Calculated properties

Task: estimate the AM05 result for RuCrSb2 in Pmc21 (spins up-down-up-down).
Answer: DOS near EF (about ±0.4 eV) 0.756 states/eV per atom, maximum site-projected spin moment 2.433 Bohr magnetons and E − E(FM start) 103.3 meV per Cr atom

Task: estimate the r2SCAN+D3(BJ) result for Ag2AsF8 in C2/m (on the lattice of Ag2SbF8).
Answer: DOS near EF (about ±0.4 eV) 0.261 states/eV per atom

Task: estimate the HSE12+SOC result for tetragonal ordered La₃Ga₀.₇₅Al₀.₂₅ in #123.
Answer: DOS near EF (about ±0.4 eV) 0.895 states/eV per atom

Task: estimate the AM05 result for monoclinic ordered AgAl₀.₇₅Ga₀.₂₅Te₂ in #8.
Answer: DOS near EF (about ±0.4 eV) 0.095 states/eV per atom

Task: estimate the MVS result for tetragonal Cu₁₂Zn₃Sn in #123 (at 16 GPa) (remark: doubtful: the run may have ended in a false, metastable or unconverged electronic or spin state).
Answer: DOS near EF (about ±0.4 eV) 0.253 states/eV per atom

Task: estimate the GGA-PBEsol result for monoclinic Fe₂CoNiB₄ in #6 (Pm order) (remark: doubtful: it relaxed to a cell whose proportions differ from the given one's by over 8%).
Answer: DOS near EF (about ±0.4 eV) 0.477 states/eV per atom, spin polarization ratio near the Fermi energy -11.73 %, maximum site-projected spin moment 0.746 Bohr magnetons and energy difference ΔE with respect to the Amm2 ordered configuration -3.882 meV atom⁻¹

Q: What does GGA-PBEsol give for triclinic CuMoSe₄ in #2 (P-1 order with 0% unlike pairs)?
A: The DOS near EF (about ±0.4 eV) is 0.534 states/eV per atom.

Task: estimate the HSE result for triclinic LuPd₃Au in #1 (P1 order with 44% unlike pairs).
Answer: DOS near EF (about ±0.4 eV) 0.378 states/eV per atom

Task: estimate the HSE result for Hf2AlO5 in Cmcm.
Answer: DOS near EF (about ±0.4 eV) 0.142 states/eV per atom

Q: What does HSE give for W4ReMo3Sn4 in Amm2 (-0.75% biaxial strain in the (100) plane)?
A: The DOS near EF (about ±0.4 eV) is 0.307 states/eV per atom, the energy relative to the unstrained structure is 2.423 meV atom⁻¹ and the avg. in-plane stress (+ = tension) is -2.953 GPa.

Task: estimate the LAK result for orthorhombic ordered ScTi₃As₀.₅P₁.₅ in #38.
Answer: DOS near EF (about ±0.4 eV) 0.706 states/eV per atom

Task: estimate the v2-sregTM result for monoclinic FeCo₃Pd₄Ni₆ in #6.
Answer: DOS near EF (about ±0.4 eV) 1.103 states/eV per atom, spin polarization ratio near the Fermi energy -68.55 % and maximum site-projected spin moment 2.946 Bohr magnetons

Q: What does r²SCAN give for hexagonal Laves phase Mn2Co3Ge in P63/mmc?
A: The DOS near EF (about ±0.4 eV) is 0.575 states/eV per atom, the spin polarization ratio near the Fermi energy is -45.22 % and the maximum site-projected spin moment is 3.900 Bohr magnetons.

Task: estimate the TM result for trigonal Mn₅HgSe₃Te₃ in #156.
Answer: DOS near EF (about ±0.4 eV) 0.383 states/eV per atom, spin polarization ratio near the Fermi energy -74.70 % and maximum site-projected spin moment 4.408 Bohr magnetons

Task: estimate the GGA-PBEsol result for rhombohedral Y₃VCo₈ in #160 (remark: doubtful).
Answer: DOS near EF (about ±0.4 eV) 1.343 states/eV per atom, spin polarization ratio near the Fermi energy -47.44 % and maximum site-projected spin moment 1.567 Bohr magnetons

Task: estimate the HSE result for Co6Li2CdSi3 in Cmmm (on the lattice of Co6Zn2CdSi3) (remark: doubtful: the cells may be in different spin or electronic states, so their differences needn't come from the stated change).
Answer: DOS near EF (about ±0.4 eV) 0.319 states/eV per atom